ReK<sub>2</sub>RbO<sub>4</sub> (I-4, #82), (001) biaxial strain, ε = +1.6% by HSE (remark: without LO-TO splitting) -> highest phonon wavenumber at q = 0 (without LO–TO splitting) 876 cm⁻¹
PbCl<sub>4</sub> (I-42m, #121) by r²SCAN (remark: doubtful: it includes the strain energy of another functional's geometry) -> formation energy per atom -0.81 eV/atom
WN (Pm-3m) by GGA-PBEsol -> electronic density of states near the Fermi level (within about 0.2 eV) 0.288 states/eV per atom, polarization-averaged intraband plasma energy 5.627 eV, product of resistivity and electron mean free path, averaged over directions 10.79 10⁻¹⁶ Ω m²
PbNb2GaSb2 (P-4m2) by GGA-PBEsol (remark: without LO-TO splitting) -> highest phonon wavenumber at q = 0 (without LO–TO splitting) 221 cm⁻¹
ordered NbAs<sub>0.125</sub>P<sub>0.875</sub> (Cmm2, #35), (010) biaxial strain, ε = -0.8% by MACE-MPA-0 (machine-learned potential) (remark: without LO-TO splitting) -> highest phonon wavenumber at q = 0 (without LO–TO splitting) 298 cm⁻¹
PtPd<sub>2</sub>MnO<sub>6</sub> (Cmmm, #65), (001) biaxial strain, ε = -0.75% by MACE-MPA-0 (machine-learned potential) (remark: without LO-TO splitting) -> highest phonon wavenumber at q = 0 (without LO–TO splitting) 624 cm⁻¹
SnCuBa (P-6m2, #187) by GGA-PBEsol -> single-crystal elastic constant C13 26.79 GPa, single-crystal elastic constant C33 59.52 GPa, single-crystal elastic constant C44 18.61 GPa, polarization-averaged intraband plasma energy 4.080 eV, in-plane Drude plasma frequency 4.873 eV, c-axis unscreened plasma energy 1.562 eV
SnSrF<sub>6</sub> (R-3, #148) by PET-MAD-S 1.6 (machine-learned potential) (remark: without LO-TO splitting) -> highest phonon wavenumber at q = 0 (without LO–TO splitting) 581 cm⁻¹